a free-standing (001) film of 6 cation layers cut from tetragonal (P42/nmc) HfO2, indexed on a 3.6 × 3.6 × 5.2 Å cell, with 2 × (O replaced by NH) on each face per 25 Å² cell by r2SCAN+rVV10 (remark: not checked against measurements; it may have no barrier to the lower form; only metastable) → tensile surface stress along the 5.04 Å in-plane lattice vector (compression negative) 0.56 N/m, tension-positive surface stress at right angles to the cell's 5.04 Å side 0.56 N/m, absolute value of the shear surface stress τ_xy with x parallel to the 5.04 Å lattice vector 5.06 N/m